DFT results

compound	space group	theory	result
MgPt6Al	P4/mmm	r²SCAN	states at Fermi level with spin-orbit coupling 0.74 per eV per atom; cohesive energy with spin-orbit coupling 5.17 eV/atom
CeZrF₇	P2₁	r2SCAN+U	electrons per atom (filled shells, F 2p) 5.5; band centre from the valence band top (filled shells, F 2p) -5.72 eV
Cu2MnGeSe4	I-42m	r²SCAN	nearest neighbours (Cu–Se) 2.40 Å; nearest neighbours (Ge–Se) 2.41 Å; nearest neighbours (Mn–Se) 2.55 Å
Ce3AlVS7	P63	r²SCAN	field gradient Vzz (Al) -0.24 ×10²¹ V/m²; field gradient's asymmetry (Al) 0.00; quadrupole coupling size (Al) 0.850 MHz; highest NQR line (Al) 0.255 MHz; field gradient Vzz (V) -0.61 ×10²¹ V/m²; field gradient's asymmetry (V) 0.00